Computed values

bare Cu(111), reaction HfCl4 → HfCl3* + Cl* at a full inhibitor layer of CF3COOH (bound by CF3COOH → C2O2F3* + ½ H2; 6.1 per nm²), less one molecule per cell,, 1.48 nm² cell, gas at 10 Pa / transition-state theory on r²SCAN+rVV10 (remark: not checked against measurements; from a constrained structure, not a true saddle; the inhibitors move aside, over an unknown barrier; the product can fall back, so it assumes a further step that takes 1 s; the top may be a constrained point on the way into the layer; with estimated vibrations) / log10 of the net rate per site in s⁻¹ at 150 °C, for this reaction in the absence of competing ones: 4.0 / log10 of the net rate per site in s⁻¹ at 250 °C, for this reaction in the absence of competing ones: 2.0 / log10 of the net rate per site in s⁻¹ at 350 °C, for this reaction in the absence of competing ones: -0.2
indium substituting for aluminum near the interface of amorphous Al₂O₃ on amorphous InGaZn₄O₇, 2.1 Å into the amorphous Al2O3 from interface 1, at a site bonded to 4 O / HSE06 (remark: one site in one model) / total spin magnetic moment (q = 0): 0.00 μ_B / shortest bond length of the In atom, to O, charge state 0: 2.02 Å / IAO atomic charge of In for the defect in charge state 0: 1.25 e
bare Ru(0001), reaction Ru(EtCp)(NC4H4) → C11H12NRu* + H* (by C-H scission; Ru(EtCp)(NC4H4) = (ethylcyclopentadienyl)(pyrrolyl)ruthenium) at a full inhibitor layer of (dimethylamino)trimethylsilane (bound by SiMe3(NMe2) → SiC5H14N* + ½ H2; 1.9 per nm²), 1.57 nm² cell, gas at 10 Pa / transition-state theory on r²SCAN+rVV10 (remark: not checked against measurements; assumes that the H is carried off; from a constrained structure, not a true saddle; the inhibitors move aside, over an unknown barrier; the top may be a constrained point on the way into the layer; with estimated vibrations) / log10 of the net rate per site in s⁻¹ at 150 °C, for this reaction in the absence of competing ones: -3.9 / log10 of the net rate per site in s⁻¹ at 250 °C, for this reaction in the absence of competing ones: -3.5 / log10 of the net rate per site in s⁻¹ at 350 °C, for this reaction in the absence of competing ones: -3.3
otherwise bare Si₀.₇₅Ge₀.₂₅(001)-2×1 surface, biaxially strained by −1.0% to match the in-plane lattice of Si, reaction Cl* + H* → HCl(g) (recombinative desorption) at the two atoms of one dimer (Si-Cl and Ge-H), 2.36 nm² cell / RPBE//r²SCAN+rVV10 (remark: not checked against measurements; one random arrangement of the alloy) / net reaction energy to the desorbed, separated products: 1.76 eV / reaction energy ΔE before by-product desorption, products adsorbed: 1.81 eV / desorption energy E_des (gaseous product): -0.05 eV